Computed values

r²SCAN gives MnNiPt3 (space group Cmcm) a mean Bader charge on manganese atoms of 1.05 e, a mean Bader charge on nickel atoms of 0.36 e and a mean Bader charge on platinum atoms of -0.47 e. r²SCAN gives BeS2Zn (space group Pmn21) an energy separation between the two highest valence bands of 0.13 eV. r2SCAN+rVV10 predicts that BaRh2Sb (space group R-3m) has an imaginary part of the dielectric constant due to interband transitions at 3 eV of 12 and an imaginary part of the dielectric constant due to interband transitions at 5 eV of 4.8. r²SCAN gives neodymium(III) sulfate (space group C2/c) (remark: 4f levels left out) a computed dE_g^dir/d ln V of -3.05 eV and a bulk modulus B of 61.1 GPa. r²SCAN predicts that MgSiZn (space group F-43m) has a mean Bader charge on magnesium atoms of 1.60 e, a mean Bader charge on zinc atoms of 0.09 e and a mean Bader charge on silicon atoms of -1.69 e. r2SCAN+rVV10 predicts that Cl8Cu2RbZr (space group P-1) has an n-type DOS effective mass of 8.4 m₀, a CB effective density of states at 300 K of 6.1e+20 cm^-3, an energy separation to the next conduction band of the same spin of 1.78 eV, a hole effective mass of 23 m₀, a m*_DOS,h of 12 m₀ and an effective density of states for holes at T = 300 K of 1.1e+21 cm^-3. r2SCAN+rVV10 predicts that K2MgTe6U2 (space group C2/m) has a Drude plasma energy ħΩ_p of 0.22 eV, a root mean square (RMS) electron velocity on the Fermi surface of 0.89 ×10⁵ m/s, a plasma frequency along the direction where it is lowest of 0.02 eV, a Drude plasma energy (maximum over directions) of 0.30 eV, a resistivity × MFP along the best axis of 554 ×10⁻¹⁶ Ω m² and a degree of transport spin polarisation of 100 %. r²SCAN predicts that AlCaIr2Ta (space group I-4m2) has a Ca 3d partial density of states at the Fermi level per eV per Ca atom of 0.36, a Ta 5d partial density of states at the Fermi level per eV per Ta atom of 0.92, an Ir 5d partial density of states at the Fermi level per eV per Ir atom of 0.40 and an Al 3p partial density of states at the Fermi level per eV per Al atom of 0.56. r²SCAN predicts that Co2H6PaV (space group R-3m) has a protactinium 6d occupation number per atom of 3.1, a normalized first moment of the occupied Pa 6d projected density of states about EF of -4.78 eV, a protactinium 5f occupation number per atom of 1.8, a normalized first moment of the occupied Pa 5f projected density of states about EF of -1.85 eV, a vanadium 3d occupation number per atom of 3.9 and a normalized first moment of the occupied V 3d projected density of states about EF of -2.46 eV. r²SCAN gives CrRh5Ir2 (space group I4/mmm) a 450 nm reflectance of 72 %, a 550 nm reflectance of 76 %, a 633 nm reflectance of 76 % and a 650 nm reflectance of 76 %. r²SCAN predicts that Au6InSb2Sr (space group Cmcm) has a cell volume per atom of 23.6 A^3/atom. r2SCAN+rVV10 gives BiKPb (space group Imm2) a N(EF) with SOC of 0.18 per eV per atom. r²SCAN gives Ag2BaGaSn (space group Imm2) a G of 20.5 GPa, an E-modulus of 54.6 GPa, a Poisson's coefficient ν of 0.33, a density ρ of 7.15 g/cc, a bulk modulus B of 53.0 GPa and a universal elastic anisotropy (AU) of 0.89. r²SCAN predicts that Al3Ba8 (space group P-1) has a NN Ba–Al separation of 3.51 Å. r²SCAN gives Ga8Ir3Yb3 (space group Immm) (remark: metallic, and in good metals electrons carry most of the heat) a bulk/shear modulus ratio of 1.83, a longitudinal sound velocity of 3.91 km/s, a transverse speed of sound of 2.20 km/s, an average speed of sound of 2.45 km/s, a ΘD of 279 K and a κ_min of 0.68 W m⁻¹ K⁻¹. r²SCAN gives Eu2LiSi3 (space group C2/m) a stiffness coefficient c44 of 51.7 GPa, a stiffness coefficient c55 of 44.8 GPa, a stiffness coefficient c66 of 44.0 GPa, a stiffness coefficient c15 of 3.1 GPa, a stiffness coefficient c25 of -6.9 GPa and a stiffness coefficient c35 of 7.4 GPa. r²SCAN predicts that Al4Au3PtSr2 (space group P-4m2) has a NN Au–Al separation of 2.55 Å, a NN Pt–Al separation of 2.55 Å and a NN Sr–Pt separation of 3.40 Å. r²SCAN gives Ca2InPd4Sb3 (space group P-4m2) a N(EF) with SOC of 0.47 per eV per atom. r2SCAN+rVV10 predicts that NbS8Ta3 (space group R-3m) (remark: metallic, and in good metals electrons carry most of the heat) has a bulk/shear modulus ratio of 1.78, a longitudinal sound velocity of 3.65 km/s, a transverse speed of sound of 2.07 km/s, an average speed of sound of 2.30 km/s, a ΘD of 252 K and a κ_min of 0.59 W m⁻¹ K⁻¹. r²SCAN predicts that P2ScY (space group R-3m) has a mean Bader charge on yttrium atoms of 1.83 e, a mean Bader charge on scandium atoms of 1.73 e and a mean Bader charge on phosphorus atoms of -1.78 e. r2SCAN+rVV10 predicts that C10H18CaCl2F2N2O4 (space group P21) has an effective electron mass in the a direction of 4.2 m₀ and an effective electron mass in the b direction of 27 m₀. r²SCAN gives Ni2PtY5 (space group I4/mcm) a mean Bader basin volume V_Bader of Y of 18.4 Å³, a mean Bader basin volume V_Bader of Ni of 25.9 Å³ and a mean Bader basin volume V_Bader of Pt of 41.2 Å³. r²SCAN predicts that Cs2CdSnCl6 (space group Fm-3m) has a r2SCAN band gap before spin-orbit correction of 2.10 eV. r²SCAN gives In4IrPdSr2 (space group Amm2) an iridium 5d occupation number per atom of 8.3, a normalized first moment of the occupied Ir 5d projected density of states about EF of -2.10 eV, a palladium 4d occupation number per atom of 9.4, a normalized first moment of the occupied Pd 4d projected density of states about EF of -3.18 eV, an indium 5s occupation number per atom of 1.3 and a normalized first moment of the occupied In 5s projected density of states about EF of -5.65 eV.